Simulation summary

r²SCAN predicts that a regular Al-O bond near the interface of Al2SiO5 on GaN(0001) (1.4 Å into the amorphous Al2SiO5 from interface 1, the Ga face, (0001), of GaN against Al2SiO5, total charge 0, reaction: Al-O + H2 → Al-H + H-O) (remark: one path at one site in one model; the bonds that change differ from those named; not checked against measurements) has an energy of the initial state relative to the neutral site alone and H2 in the gas of 0.59 eV, an energy of the transition state relative to the neutral site alone and H2 in the gas of 3.21 eV and an energy of the final state relative to the neutral site alone and H2 in the gas of 2.64 eV.